Calculations on K3Np2TiS6 [C2/m] with DFT (r2SCAN) yield an electron density-of-states effective mass of 0.66 m₀, a 300 K effective density of conduction-band states N<sub>C</sub> of 1.3e+19 per cm³, a spacing of the two lowest conduction bands in the spin channel of the CBM of 0.23 eV, a ΔE from CBM to opposite-spin CBM of 0.61 eV, a valence-band hole effective mass of 1.6 m₀ and a density-of-states mass m<sub>d</sub>* for holes of 1.3 m₀.
Calculations on NaBiO<sub>2</sub> (sodium bismuth oxide) [C2/c] with DFT (r2SCAN) yield an electron density-of-states effective mass of 0.45 m₀, a 300 K effective density of conduction-band states N<sub>C</sub> of 7.5e+18 per cm³, an energy separation to the next conduction band of 1.54 eV, a valence-band hole effective mass of 0.84 m₀, a density-of-states mass m<sub>d</sub>* for holes of 1.1 m₀ and a N<sub>v</sub> at 300 K of 2.8e+19 per cm³.
Calculations on sodium trihydroxozincate [P4<sub>2</sub>bc] with DFT (r2SCAN) yield an electron density-of-states effective mass of 0.45 m₀, a 300 K effective density of conduction-band states N<sub>C</sub> of 7.5e+18 per cm³, an energy separation to the next conduction band of 1.38 eV, a valence-band hole effective mass of 30 m₀, a density-of-states mass m<sub>d</sub>* for holes of 23 m₀ and a N<sub>v</sub> at 300 K of 2.7e+21 per cm³.
With DFT (r2SCAN), we obtain for NaTlGeF<sub>6</sub> [P312] an electron density-of-states effective mass of 0.66 m₀, a 300 K effective density of conduction-band states N<sub>C</sub> of 1.3e+19 per cm³, an energy separation to the next conduction band of 1.78 eV, a valence-band hole effective mass of 1.6 m₀, a density-of-states mass m<sub>d</sub>* for holes of 2.4 m₀ and a N<sub>v</sub> at 300 K of 9.5e+19 per cm³.
With r2SCAN+U, we obtain for Ba2CeCo2O6 [C2/m] an electron density-of-states effective mass of 39 m₀, a 300 K effective density of conduction-band states N<sub>C</sub> of 6.1e+21 per cm³, a spacing of the two lowest conduction bands in the spin channel of the CBM of 0.03 eV, a valence-band hole effective mass of 10 m₀, a density-of-states mass m<sub>d</sub>* for holes of 8.1 m₀ and a N<sub>v</sub> at 300 K of 5.8e+20 per cm³.
With DFT (r2SCAN), we obtain for Na<sub>4</sub>Au<sub>2</sub>SbAs [Amm2] an electron density-of-states effective mass of 0.45 m₀, a 300 K effective density of conduction-band states N<sub>C</sub> of 7.5e+18 per cm³, an energy separation to the next conduction band of 0.26 eV, a valence-band hole effective mass of 0.32 m₀, a density-of-states mass m<sub>d</sub>* for holes of 1.7 m₀ and a N<sub>v</sub> at 300 K of 5.6e+19 per cm³.
With r2SCAN+rVV10, we obtain for C32H30N4O10 [P-1] an electron density-of-states effective mass of 6.1 m₀, a 300 K effective density of conduction-band states N<sub>C</sub> of 3.8e+20 per cm³, an energy separation to the next conduction band of 0.20 eV, a valence-band hole effective mass of 15 m₀, a density-of-states mass m<sub>d</sub>* for holes of 8.4 m₀ and a N<sub>v</sub> at 300 K of 6.1e+20 per cm³.
Calculations on LuP2Rb3 [Ibam] with r2SCAN+rVV10 yield an electron density-of-states effective mass of 0.39 m₀, a 300 K effective density of conduction-band states N<sub>C</sub> of 6.1e+18 per cm³, an energy separation to the next conduction band of 0.77 eV, a valence-band hole effective mass of 0.93 m₀, a density-of-states mass m<sub>d</sub>* for holes of 1.2 m₀ and a N<sub>v</sub> at 300 K of 3.5e+19 per cm³.
Calculations on C14H11Cl2NO [Cc] with r2SCAN+rVV10 yield an electron density-of-states effective mass of 7.5 m₀, a 300 K effective density of conduction-band states N<sub>C</sub> of 5.1e+20 per cm³, an energy separation to the next conduction band of 0.00 eV, a valence-band hole effective mass of 2.8 m₀, a density-of-states mass m<sub>d</sub>* for holes of 3.3 m₀ and a N<sub>v</sub> at 300 K of 1.5e+20 per cm³.
Calculations on VO(HPO<sub>4</sub>)·4H<sub>2</sub>O [P-1] with r2SCAN+U+rVV10 yield an electron density-of-states effective mass of 17 m₀, a 300 K effective density of conduction-band states N<sub>C</sub> of 1.8e+21 per cm³, a spacing of the two lowest conduction bands in the spin channel of the CBM of 0.00 eV, a ΔE from CBM to opposite-spin CBM of 0.75 eV, a valence-band hole effective mass of 7.3 m₀ and a density-of-states mass m<sub>d</sub>* for holes of 6.7 m₀.
Calculations on Na<sub>2</sub>ReN<sub>3</sub> (sodium rhenium nitride) [Cmc2<sub>1</sub>] with DFT (r2SCAN) yield an electron density-of-states effective mass of 4.4 m₀, a 300 K effective density of conduction-band states N<sub>C</sub> of 2.3e+20 per cm³, an energy separation to the next conduction band of 0.58 eV, a valence-band hole effective mass of 6.3 m₀, a density-of-states mass m<sub>d</sub>* for holes of 16 m₀ and a N<sub>v</sub> at 300 K of 1.7e+21 per cm³.
With DFT (r2SCAN), we obtain for Na<sub>3</sub>MnTi<sub>2</sub>Se<sub>6</sub> (sodium manganese titanium selenide) [P-1] an electron density-of-states effective mass of 1.8 m₀, a 300 K effective density of conduction-band states N<sub>C</sub> of 6e+19 per cm³, a spacing of the two lowest conduction bands in the spin channel of the CBM of 0.20 eV, a ΔE from CBM to opposite-spin CBM of 0.22 eV, a valence-band hole effective mass of 3.1 m₀ and a density-of-states mass m<sub>d</sub>* for holes of 2.8 m₀.
With r2SCAN+U+rVV10, we obtain for Cl4KTlV [I4mm] an electron density-of-states effective mass of 2.9 m₀, a 300 K effective density of conduction-band states N<sub>C</sub> of 1.3e+20 per cm³, a spacing of the two lowest conduction bands in the spin channel of the CBM of 0.05 eV, a valence-band hole effective mass of 7.6 m₀, a density-of-states mass m<sub>d</sub>* for holes of 8.6 m₀ and a N<sub>v</sub> at 300 K of 6.3e+20 per cm³.
Calculations on C4H13Na5O16P2 [C2/c] with r2SCAN+rVV10 yield an electron density-of-states effective mass of 3.9 m₀, a 300 K effective density of conduction-band states N<sub>C</sub> of 1.9e+20 per cm³, an energy separation to the next conduction band of 0.00 eV, a valence-band hole effective mass of 45 m₀, a density-of-states mass m<sub>d</sub>* for holes of 19 m₀ and a N<sub>v</sub> at 300 K of 2.1e+21 per cm³.
Calculations on MgScMoO<sub>4</sub> (magnesium scandium molybdenum oxide) [Imma] with r2SCAN+U yield an electron density-of-states effective mass of 2.6 m₀, a 300 K effective density of conduction-band states N<sub>C</sub> of 1e+20 per cm³, a spacing of the two lowest conduction bands in the spin channel of the CBM of 0.07 eV, a valence-band hole effective mass of 3.0 m₀, a density-of-states mass m<sub>d</sub>* for holes of 5.3 m₀ and a N<sub>v</sub> at 300 K of 3e+20 per cm³.
With r2SCAN+U, we obtain for Ce<sub>2</sub>Hf<sub>2</sub>O<sub>7</sub> (cerium hafnium oxide) [Fd-3m] an electron density-of-states effective mass of 11 m₀, a 300 K effective density of conduction-band states N<sub>C</sub> of 9.7e+20 per cm³, a spacing of the two lowest conduction bands in the spin channel of the CBM of 0.00 eV, a ΔE from CBM to opposite-spin CBM of 0.50 eV, a density-of-states mass m<sub>d</sub>* for holes of 17 m₀ and a N<sub>v</sub> at 300 K of 1.7e+21 per cm³.
With r2SCAN+rVV10, we obtain for C<sub>16</sub>H<sub>38</sub>Cl<sub>2</sub>CuN<sub>6</sub>O<sub>8</sub> [P-1] an electron density-of-states effective mass of 11 m₀, a 300 K effective density of conduction-band states N<sub>C</sub> of 8.9e+20 per cm³, a spacing of the two lowest conduction bands in the spin channel of the CBM of 3.02 eV, a ΔE from CBM to opposite-spin CBM of 3.03 eV, a density-of-states mass m<sub>d</sub>* for holes of 11 m₀ and a N<sub>v</sub> at 300 K of 9.7e+20 per cm³.
Calculations on C10H7Br3N2O [P-1] with r2SCAN+rVV10 yield an electron density-of-states effective mass of 7.4 m₀, a 300 K effective density of conduction-band states N<sub>C</sub> of 5e+20 per cm³, an energy separation to the next conduction band of 0.03 eV, a valence-band hole effective mass of 9.2 m₀, a density-of-states mass m<sub>d</sub>* for holes of 8.6 m₀ and a N<sub>v</sub> at 300 K of 6.4e+20 per cm³.
Calculations on LiMnTiF6 [P321] with r2SCAN+U yield an electron density-of-states effective mass of 20 m₀, a 300 K effective density of conduction-band states N<sub>C</sub> of 2.3e+21 per cm³, a spacing of the two lowest conduction bands in the spin channel of the CBM of 0.00 eV, a ΔE from CBM to opposite-spin CBM of 0.66 eV, a density-of-states mass m<sub>d</sub>* for holes of 26 m₀ and a N<sub>v</sub> at 300 K of 3.2e+21 per cm³.
With r2SCAN+rVV10, we obtain for gallium monoiodide [I4/mmm] an electron density-of-states effective mass of 0.69 m₀, a 300 K effective density of conduction-band states N<sub>C</sub> of 1.4e+19 per cm³, an energy separation to the next conduction band of 2.66 eV, a valence-band hole effective mass of 0.37 m₀, a density-of-states mass m<sub>d</sub>* for holes of 0.94 m₀ and a N<sub>v</sub> at 300 K of 2.3e+19 per cm³.
With r2SCAN+rVV10, we obtain for Cs2LaCeS4 [P2/m] an electron density-of-states effective mass of 0.94 m₀, a 300 K effective density of conduction-band states N<sub>C</sub> of 2.3e+19 per cm³, a spacing of the two lowest conduction bands in the spin channel of the CBM of 0.00 eV, a ΔE from CBM to opposite-spin CBM of 0.05 eV, a density-of-states mass m<sub>d</sub>* for holes of 14 m₀ and a N<sub>v</sub> at 300 K of 1.4e+21 per cm³.
With DFT (r2SCAN), we obtain for RaMg<sub>2</sub>S<sub>3</sub> (radium magnesium sulfide) [Immm] an electron density-of-states effective mass of 0.46 m₀, a 300 K effective density of conduction-band states N<sub>C</sub> of 7.9e+18 per cm³, an energy separation to the next conduction band of 0.81 eV, a valence-band hole effective mass of 0.61 m₀, a density-of-states mass m<sub>d</sub>* for holes of 0.67 m₀ and a N<sub>v</sub> at 300 K of 1.4e+19 per cm³.
With r2SCAN+rVV10, we obtain for C<sub>9</sub>H<sub>13</sub>NO<sub>5</sub> [P-1] an electron density-of-states effective mass of 9.1 m₀, a 300 K effective density of conduction-band states N<sub>C</sub> of 6.9e+20 per cm³, an energy separation to the next conduction band of 0.08 eV, a valence-band hole effective mass of 9.5 m₀, a density-of-states mass m<sub>d</sub>* for holes of 7.2 m₀ and a N<sub>v</sub> at 300 K of 4.8e+20 per cm³.
Calculations on C20H18N4O4 [P-1] with r2SCAN+rVV10 yield an electron density-of-states effective mass of 2.6 m₀, a 300 K effective density of conduction-band states N<sub>C</sub> of 1e+20 per cm³, an energy separation to the next conduction band of 1.33 eV, a valence-band hole effective mass of 8.7 m₀, a density-of-states mass m<sub>d</sub>* for holes of 10 m₀ and a N<sub>v</sub> at 300 K of 8.5e+20 per cm³.